Calculated properties

When Rb2ZnSnS4(100) (space group I-4) is calculated with DFT-r2SCAN, the ionization energy is 5.96 eV.
We ran DFT-r2SCAN on YZnAsO(102) (space group P4/nmm) and found that its ionization energy is 3.87 eV.
When InGa3As4(102) (space group I-42m) is calculated with DFT-r2SCAN, the ionization energy is 5.15 eV.
We ran DFT-r2SCAN on Sn15SiS32(02-21) (space group R-3m) and found that its ionization energy is 5.66 eV.
When InGaS3(010) (space group Cmc2_1) is calculated with r2SCAN+rVV10, the ionization energy is 7.06 eV.
When Mo3I8(100) (space group P2_1/c) is calculated with r2SCAN+rVV10, the ionization energy is 6.41 eV.
We ran r2SCAN+rVV10 on YSbSe3(001) (space group P2_1/m) and found that its ionization energy is 5.83 eV.
We ran DFT-r2SCAN on ZnInGeAs3(130) (space group C222_1) and found that its ionization energy is 5.08 eV.